Calculated properties

bare W(110), tetrakis(dimethylamido)titanium adsorbed, 1.13 nm² cell / r²SCAN+rVV10 / shortest distance from the molecule's Ti to the surface's W: 2.88 Å / shortest distance from the molecule's N to the surface's W: 2.23 Å / maximum fractional increase in the molecule's Ti-N bond length upon adsorption: 11 % / Bader net charge of the adsorbate: -0.54 e